Simulation summary

dhcp Al, neutral aluminum vacancy (site 1 of 2), 48-atom cell by DFT-LDA (remark: doubtful) → mean density of states in a window of roughly ±0.4 eV centred on E_F 0.423 states/eV per atom